{"formula": "wurtzite SiGe", "sg": "P6_3mc", "case": "under uniaxial strain of +1% in the [1-100] direction", "xc": "PW91", "ΔE vs. the undeformed cell [meV per atom]": 0.983, "axial stress under uniaxial loading (tensile positive) [GPa]": 1.432}